DFT results

A Zn atom (bonded to 5 O; 3.04 Å from the defect) at an O vacancy holding one H (charge +1; as H on metal; the missing O was bonded to 2 In and 1 Zn; nearest metals In at 2.1 Å, In at 2.1 Å, Zn at 2.3 Å, Ga at 2.9 Å and Zn at 3.1 Å) in amorphous InGaZnO4 was studied in HSE06 on r2SCAN geometries (remark: such values missed their lab check; a learned potential made the glass; the structure isn't a minimum in HSE06), where its ⁶⁷Zn NMR quadrupolar coupling parameter C_Q equals 21.8 MHz.